DFT results

formula; space group; system; functional; remark; formation energy E_f [eV]
orthorhombic ordered Sn0.1Ge0.2Si0.7; No. 44; neutral Si(Ge) (next to 2 Si and 2 Sn), 50-atom cell, from the pure elements; DFT-PBEsol; -; 0.05
orthorhombic MnY2S4; No. 36; neutral V(S) (site 3 of 4), 28-atom cell, from the pure elements; MACE-MPA-0 (machine-learned potential); not the ground state; 3.58
orthorhombic CuMg2; No. 70; neutral Cu(Mg) (site 2 of 2), 36-atom cell, Cu-rich; mBEEF; doubtful: it includes the strain energy of another functional's geometry; 0.14
Fe5PtPdNi; Pmm2; neutral Ni vacancy, 32-atom cell, from the pure elements; DFT-PBEsol; -; 2.06
In5Ga2P5As2; Cm; neutral Ga-on-In antisite (site 3 of 5), 42-atom cell, from the pure elements; DFT-r2SCAN; -; -0.16
orthorhombic VTiCSi; No. 25; neutral v(C), 32-atom cell, from the pure elements; DFT-PBEsol; -; 1.32
trigonal PtSnTi2S8; No. 156; neutral V(Ti) (site 1 of 2), 36-atom cell, from the pure elements; MACE-MPA-0 (machine-learned potential); doubtful: it includes the strain energy of another functional's geometry; 7.26
triclinic SnLa6P2Se3; No. 2; neutral V(P), 36-atom cell, from the pure elements; DFT-HSE06; doubtful: it includes the strain energy of another functional's geometry; 4.23
orthorhombic InGd3O6; No. 36; neutral Gd(i), 40-atom cell, from the pure elements; DFT-HSE06; doubtful: it includes the strain energy of another functional's geometry; 3.62
SnTiS3Se; -; neutral Sn(Ti) (next to 4 S and 2 Se) in a sheet, 36-atom cell, from the pure elements; DFT-HSE06; -; 3.19
TaWMo3N5; P3m1; neutral N vacancy (site 3 of 5), 40-atom cell, from the pure elements; DFT-r2SCAN; doubtful; 2.31
tetragonal ZnRh3La2P4; No. 115; neutral V(P) (site 2 of 3), 30-atom cell, from the pure elements; DFT-r2SCAN; -; 1.70
orthorhombic Cu3PdLa3; No. 44; neutral Cu(La) (12-fold site), 35-atom cell, from the pure elements; AM05; doubtful: it includes the strain energy of another functional's geometry; 3.53
hexagonal InTi4GeC2; No. 187; neutral V(Ti) (site 1 of 2), 32-atom cell, from the pure elements; vdW-DF-C09; doubtful: it includes the strain energy of another functional's geometry; 5.04
tetragonal CoRhSrSi2; No. 119; neutral Rh(Co), 25-atom cell, from the pure elements; MACE-MPA-0 (machine-learned potential); -; -1.16
tetragonal NpOS; No. 129; neutral V(Np), 24-atom cell, from the pure elements; MACE-MPA-0 (machine-learned potential); -; 6.39